Calculated properties

compound; system; method; As-Al distance at the transition state (a bond that the reaction forms) [Å]; H-N distance at the transition state (a bond that the reaction forms) [Å]; As-H distance at the transition state (a bond that the reaction breaks) [Å]; lower bound on the transition state's imaginary frequency [cm-1]
clean AlN(10-10) surface; "reaction AsH3(g) → AsH2* + H* (dissociative adsorption; AsH2 goes to the Al atom and H to the N atom) at two bonded surface atoms (bare Al and bare N), computational cell spanning 1.23 nm^2"; r²SCAN+rVV10; 2.55; 1.69; 1.63; 980